Q: What does HSE06 give for a neutral vacant N site (VN) (next to 3 Sc and 1 Sn) in Mg1 N8 Sc6 Sn1 [P-42m] (32-atom cell)?
A: The mean radial shift ⟨Δr⟩ of the defect's first neighbours (negative if inward) is 0.002 angstrom and the largest displacement magnitude among host-lattice atoms is 0.118 angstrom.

Task: estimate the GAM result for Mo2 Ru3 W1 [P-6m2] (remark: doubtful: it includes the strain energy of another functional's geometry).
Answer: formation enthalpy 0.12 eV atom⁻¹

Task: estimate the PBEsol result for Cl5 Ni1 Rb2 [I4mm].
Answer: Debye temperature Θ_D from the average sound velocity 163.5 K

Q: What does vdW-DF-cx give for a thin film exposing the (001) face of Cu1 Ni1 (about 8 Å thick ({10-11} on the underlying hexagonal axes), with Pt for the outermost Cu) (remark: doubtful: the cells may differ in a second way, such as a distortion that only some of them made, so their differences needn't come from the stated change)?
A: The work function Φ is 5.47 eV.

Q: What does r2SCAN+D3(BJ) give for a nanosheet of 1T-TaS₂ (5 layers)?
A: The theoretical band gap is 0.00 eV.

Task: estimate the HSE06 result for a P dopant on a Te site (PTe) (site 2 of 2) in S1 Se2 Te2 Zn5 [P1] (25% P).
Answer: theoretical largest gap near E_F 2.358 eV and theoretical electronic gap between occupied and empty levels 0.000 eV

Task: estimate the PBEsol result for a (110) slab of Cr1 Rh1 [P4/mmm] (9.2 Å film) (remark: doubtful).
Answer: theoretical band gap 0.00 eV

Task: estimate the r2SCAN result for Cd substituting for Sn (site 5 of 5) in Y2Rh3Sn5 [P21] (1 in 20).
Answer: D(E) averaged from about 0.4 eV below to about 0.4 eV above E_F 0.431 states/eV per atom

Task: estimate the AM05 result for Al1 Rh5 Ta2 [P4/mmm] (far pair) (remark: doubtful: it includes the strain energy of another functional's geometry).
Answer: pairwise interaction energy ΔE_int (positive = repulsive) 0.778 eV

Q: What does HSE06 give for a S dopant on a Cl site (SCl) (site 2 of 2) in Au1 Cl2 I1 Rb4 [P2/m] (1 in 8)?
A: The unit cell dimension a is 8.560 angstrom, the lattice parameter b is 4.938 angstrom, the cell length c is 8.562 angstrom, the average bond length at the dopant site (6 nearest neighbors) is 3.471 angstrom and the volumetric strain based on volume per atom is 0.541 %.

Q: What does PBEsol+D3 give for Cd1 Hg2 Te3 [Cc] (remark: doubtful: it includes the strain energy of another functional's geometry)?
A: The formation enthalpy is -0.11 eV atom⁻¹.

Task: estimate the HSE06 result for Al substituting for Sc in wolframite-type ScNbO4 [P2/c] (1 in 4).
Answer: substitution energy E_sub 2.31 eV

Q: What does rev-vdW-DF2 give for Ta1 Zn3 [P4/mmm]?
A: The D(E) averaged from about 0.4 eV below to about 0.4 eV above E_F is 0.261 states/eV per atom.

Task: estimate the LDA result for a (110) slab of Mo1 Nb1 [Pm-3m] (13.6 Å film) (remark: doubtful: it includes the strain energy of another functional's geometry).
Answer: γ_surf 2.97 J m⁻²

Task: estimate the BEEF-vdW result for a (100) slab of La1 Ni1 Pd1 Sb2 [P4/nmm] (4.6 Å film).
Answer: D(E) averaged from about 0.2 eV below to about 0.2 eV above E_F 0.572 states/eV per atom

Q: What does r2SCAN give for Ga substituting for Cd (site 4 of 4) in MgCd2S3 [P3m1] (1 in 12)?
A: The unit cell dimension a is 4.117 angstrom, the cell length c is 19.96 angstrom, the average bond length at the dopant site (4 nearest neighbors) is 2.344 angstrom and the volumetric strain based on volume per atom is -0.367 %.

Q: What does r2SCAN+D3(BJ) give for a neutral vacant Sr site (VSr) in Cu1 La1 Sr1 Te3 [P-1] (36-atom cell, from the pure elements) (remark: doubtful: it includes the strain energy of another functional's geometry)?
A: The formation enthalpy is 5.10 eV.

Q: What does HISS give for a (101) slab of Al5 Ni2 Ru1 Ti2 [P4/mmm] (8.6 Å film) (remark: doubtful: it includes the strain energy of another functional's geometry)?
A: The γ_surf is 2.53 J m⁻².

Task: estimate the WC result for the (001) surface of AuSnSb [P213] (6.6 Å film) (remark: doubtful: the cells may differ in a second way, such as a distortion that only some of them made, so their differences needn't come from the stated change).
Answer: work function Φ 4.33 eV

Task: estimate the PBEsol result for a substitutional Y dopant (YCr) (12-fold site) in A15 Cr (1 in 32).
Answer: D(E) averaged from about 0.4 eV below to about 0.4 eV above E_F 0.965 states/eV per atom

Q: What does PBEsol give for a Sb dopant on a Te site (SbTe) in a sheet of S4 Te1 Zr1 (1 in 6)?
A: The work function Φ is 5.94 eV.

Task: estimate the r2SCAN result for a neutral vacant Ru site (VRu) in Ag1 Ca2 O6 Ru1 [R3] (40-atom cell, from the pure elements).
Answer: formation enthalpy 7.54 eV

Task: estimate the r2SCAN result for a (100) slab of Ag2 Cu1 P1 S4 [I-4] (5.5 Å film).
Answer: E_vac − E_CBM 3.53 eV

Task: estimate the PBEsol result for the (11-20) surface of EuAuAs [P63/mmc] (4.4 Å film).
Answer: magnetic moment 2.32 μB/atom